Al₄S₂TeSe₃ in P1 by MS2 (remark: doubtful: it includes the strain energy of another functional's geometry) -> alloy formation enthalpy from the Imm2 parent compounds Al₂SSe₂ and Al₂STe₂ 10.28 meV/atom